First-principles data

Si interstitial in a-TaN, initial guess: largest voids, structure relaxed, mean across sites by RPBE on r2SCAN geometries (remark: the same calculation in r2SCAN missed its lab check; a learned potential made the glass; the glass settled further at some sites; a lower path may be missing; single hops understate the barrier to diffusion) → barrier of the easiest single hop 1.55 eV, solution energy at the easiest hop's saddle (against bulk Si) 2.23 eV
amorphous Si3N4 with NH2 and NH surface densities of 4.3 and 4.3 nm⁻², respectively, C atom (in C6O6W; bonded to O and W, and to N of the surface) of reacted W(CO)6 (inserted into a surface Si-N bond), at a coverage of 0.86/nm² by HSE06 ΔSCF on r2SCAN+rVV10 geometries (remark: its lab check passed, but had no case like this; one small patch, and a learned potential made the glass; the surface is metastable, as it has a lower form; other products may be lower; less sure, as electrons probably drifted into a level that the hole pulls down) → core-level C 1s binding energy (from the vacuum level of the adsorbate-free surface, calibrated to one measured line) 290.73 eV
Si dangling bond with two C back-bonds and one N back-bond near the nitridated SiO2/4H-SiC(11-20) interface, 0.6 Å into the 4H-SiC from interface 1, total charge 0, reaction: Si-H → bare Si + H on a nearby anion by HISS (remark: one path at one site in one model; the products have a lower arrangement; the same calculation in HSE06 missed its lab check) → reverse barrier 0.88 eV, reaction energy (final less initial state) 2.30 eV
hydroxylated monoclinic HfO2(-111) surface (2.3 terminal OH/nm², 2.3 bridging OH/nm²), C atom (bonded to 3 H and N; one of 6 alike) of intact adsorbed SiH(NMe2)3, at a coverage of 0.76/nm² by HSE06 ΔSCF on r2SCAN+rVV10 geometries (remark: its lab check passed, but had no case like this) → core-level C 1s binding energy (from the vacuum level of the adsorbate-free surface, calibrated to one measured line) 290.54 eV
BAs [F-43m, cubic], shear displacement of 1/2[1-10] across the (111) slip plane, shuffle-set slip, 2×10²⁰ conduction electrons per cubic centimeter by HSE06 on r2SCAN geometries (remark: not checked against measurements) → unstable stacking fault energy (relaxed only along the normal) 3226 mJ/m²
a free-standing (11-20) film of 6 cation layers cut from α (corundum, R-3c) Ga2O3, indexed on a 5.0 × 5.0 × 13.4 Å cell, with 2 H2O taken up on each face per 39 Å² cell by r2SCAN+rVV10 (remark: not checked against measurements) → mean bond length of OH bound to 2 cations (at the surface) 1.95 Å, mean Bader charge of OH bound to 2 cations (at the surface) -0.66 e, mean bond length of OH bound to 3 cations (at the surface) 2.08 Å, mean Bader charge of OH bound to 3 cations (at the surface) -0.66 e
[ScCl2(H2O)5]⁺ in aqueous solution, pentagonal-bipyramidal geometry, singlet state by B3LYP-D4/C-PCM with no outer waters → shortest bond length from Sc to Cl 2.413 Å, longest bond length from Sc to Cl 2.529 Å, shortest bond length from Sc to water 2.198 Å, longest bond length from Sc to water 2.305 Å
gaseous HNiPr2, name: diisopropylamine by binary-encounter-Bethe (BEB) theory on Hartree-Fock orbitals with an ωB97M-V threshold (remark: not checked against measurements) → electron energy at the peak of the ionization cross section 76 eV
quartz (SiO2) [P3221, trigonal], C dopant on an O site paired with a S dopant on an O site, C1 geometry, q = 0 by PBEsol at r2SCAN's lattice → bond length C-S (at the defect) 1.766 Å
Si(100)-(2×1), with one OH and one H on each dimer, and every OH on the same side of the row, band of the O-H stretch of OH bonded to Si (one mode per cell) at the reacting site after the step O-H* + HfCl4 → O-HfCl3* + HCl, 1.2 nm² cell by PBEsol (remark: not checked against measurements; the product may have lower forms) → infrared intensity (per cell, field normal to the surface) 25 km/mol
NiAl intermetallic [Pm-3m, cubic], Ag solute, element-rich limits at μi = μi(pure element) or where a vacancy formation energy reaches zero, other compounds neglected by PBEsol on r2SCAN geometries (remark: the same calculation in r2SCAN missed its lab check) → equilibrium activation energy of diffusion by Al vacancies, from its most stable site (Ni-rich) 3.01 eV, equilibrium activation energy of diffusion by Al vacancies, from its most stable site (Al-rich) 5.09 eV
3C-SiC by optB88-vdW//rev-vdW-DF2 (remark: not checked against measurements) → harmonic free energy of formation at 200 °C -0.241 eV/atom, harmonic free energy of formation at 300 °C -0.237 eV/atom, harmonic free energy of formation at 400 °C -0.233 eV/atom
Ir(111) with one fcc-bound O atom per four top-layer Ir atoms (2×2 periodicity), C atom (bonded to H, 2 C and Ru; one of 7 alike) of intact adsorbed Ru(EtCp)2, at a coverage of 0.98/nm² by PBEsol ΔSCF on r2SCAN+rVV10 geometries (remark: its lab check passed, but had no case like this; partly dissociated, with a bond stretched by over 18%; the hole is probably overscreened in this small cell) → core-level C 1s binding energy (from the Fermi level, calibrated to one measured line) 285.07 eV
breakdown of CoH(PF3)3 already adsorbed on Al/Co-terminated CoAl(110) into CoH(PF3)2* and PF3* by harmonic transition-state theory on rev-vdW-DF2 (remark: this method missed its lab check on barriers; a lower path, on which other bonds change too, may exist; a reactant or product has no intact minimum) → log10 of the backward rate constant in s⁻¹ (300 °C, per site at unit coverages) 1.9
RhCl(PF3)* → RhCl* + PF3* on Si-terminated RhSi(011) (MnP type, lattice parameters b < a < c) by rev-vdW-DF2 (remark: this method missed its lab check; a much lower path may exist) → activation barrier from the adsorbed reactant 1.49 eV
gaseous OEt⁻, anion of: ethoxyl radical by ωB97M-V//ωB97X-D3(BJ) → ground-state spin multiplicity 1